{"formula": "TiCo5", "sg": "#65", "xc": "DFT-r2SCAN", "ε″ (interband, 3 eV)": 25, "ε″ (interband, 5 eV)": 6.6}
{"formula": "CoPdRhS4", "sg": "#74", "xc": "DFT-r2SCAN", "ε″ (interband, 3 eV)": 12, "ε″ (interband, 5 eV)": 4.6}
{"formula": "La2MgBi", "sg": "#123", "xc": "r2SCAN+rVV10", "ε″ (interband, 3 eV)": 12, "ε″ (interband, 5 eV)": 7.5}
{"formula": "LaCu4AsP2", "sg": "P4/nmm", "xc": "DFT-r2SCAN", "ε″ (interband, 0.5 eV)": 8.5, "ε″ (interband, 0.75 eV)": 3.0, "ε″ (interband, 1 eV)": 6.4, "ε″ (interband, 1.25 eV)": 9.8, "ε″ (interband, 1.5 eV)": 21, "ε″ (interband, 2 eV)": 20}
{"formula": "Sr3Pt2Bi3", "sg": "#63", "xc": "r2SCAN+rVV10", "ε″ (interband, 3 eV)": 12, "ε″ (interband, 5 eV)": 7.7}
{"formula": "Sc4Ru3Ag", "sg": "#123", "xc": "DFT-r2SCAN", "ε″ (interband, 0.5 eV)": 66, "ε″ (interband, 0.75 eV)": 38, "ε″ (interband, 1 eV)": 33, "ε″ (interband, 1.25 eV)": 23, "ε″ (interband, 1.5 eV)": 18, "ε″ (interband, 2 eV)": 15}
{"formula": "HfZr2InB", "sg": "#123", "xc": "DFT-r2SCAN", "ε″ (interband, 3 eV)": 21, "ε″ (interband, 5 eV)": 7.6}
{"formula": "Y2CoCu", "sg": "Amm2", "xc": "DFT-r2SCAN", "ε″ (interband, 0.5 eV)": 48, "ε″ (interband, 0.75 eV)": 46, "ε″ (interband, 1 eV)": 34, "ε″ (interband, 1.25 eV)": 29, "ε″ (interband, 1.5 eV)": 22, "ε″ (interband, 2 eV)": 18}
{"formula": "L12 UAl3", "xc": "DFT-r2SCAN", "ε″ (interband, 0.5 eV)": 20, "ε″ (interband, 0.75 eV)": 31, "ε″ (interband, 1 eV)": 41, "ε″ (interband, 1.25 eV)": 29, "ε″ (interband, 1.5 eV)": 24, "ε″ (interband, 2 eV)": 18}
{"formula": "Y6NiZn5", "sg": "Cmmm", "xc": "DFT-r2SCAN", "ε″ (interband, 0.5 eV)": 50, "ε″ (interband, 0.75 eV)": 29, "ε″ (interband, 1 eV)": 20, "ε″ (interband, 1.25 eV)": 17, "ε″ (interband, 1.5 eV)": 14, "ε″ (interband, 2 eV)": 15}
{"formula": "Nb2RhSi2", "sg": "#127", "xc": "DFT-r2SCAN", "ε″ (interband, 0.5 eV)": 42, "ε″ (interband, 0.75 eV)": 48, "ε″ (interband, 1 eV)": 30, "ε″ (interband, 1.25 eV)": 33, "ε″ (interband, 1.5 eV)": 28, "ε″ (interband, 2 eV)": 26}
{"formula": "BaMg2Rh", "sg": "Cmcm", "xc": "DFT-r2SCAN", "ε″ (interband, 0.5 eV)": 42, "ε″ (interband, 0.75 eV)": 40, "ε″ (interband, 1 eV)": 22, "ε″ (interband, 1.25 eV)": 20, "ε″ (interband, 1.5 eV)": 22, "ε″ (interband, 2 eV)": 14}